We ran PBE on barium zirconium tin oxide (Ba2ZrSnO6) (P4/mmm, no. 123) (under biaxial strain of -1.2% in the (001) plane) and found that its average in-plane normal stress (+ tensile, − compressive) is -3.838 GPa.
When indium aluminum nitride (In2AlN3) (Immm, no. 71) (in the Sc2AlN3 lattice) is calculated with PBEsol, the B0 is 288 GPa.
We ran LDA on indium gallium telluride (InGaTe2) (R-3m, no. 166) (remark: without LO-TO splitting) and found that its top zone-centre optical mode is 141 cm-1.
We ran r2SCAN on CV2 (P-3m1, no. 164) (+2.25% biaxial (0001) strain at constant perpendicular cell length) and found that its minimum optical phonon frequency ω_min at the Γ point (imaginary modes negative) is 201.1 cm-1.